{"compound": "TiF₄ on Ru(0001) precovered with 0.25 ML O in hcp sites, (2×2) cell", "system": "adsorbed without dissociation, 0.99/nm²", "method": "r2SCAN+rVV10", "remark": "not checked against measurements; a bond of the surface opens", "adsorption energy (negative if bound) [eV]": -1.17}
{"compound": "tetragonal SrSnP", "space_group": "P4/nmm, tetragonal", "system": "r2SCAN-relaxed structure", "method": "r2SCAN + spin-orbit coupling", "remark": "without dispersion, so weakly bound layers or chains may lie too far apart", "ballistic conductance per area (across the (001) plane) [×10¹⁵ S/m²]": 0.144, "ballistic conductance per area (across the (100) plane) [×10¹⁵ S/m²]": 0.335, "ballistic conductance per area (across the (110) plane) [×10¹⁵ S/m²]": 0.313, "ballistic conductance per area (across the (101) plane) [×10¹⁵ S/m²]": 0.308, "ballistic conductance per area (across the (111) plane) [×10¹⁵ S/m²]": 0.302}